Computed values

crystal & symmetry & method & colour CIELAB (L*) & colour CIELAB (a*) & colour CIELAB (b*) & colour CIELAB (C*) \\
\hline
orthorhombic Sc$_3$Sb$_2$Se & Immm & DFT (r2SCAN) & 69 & 0.00 & -1 & 1 \\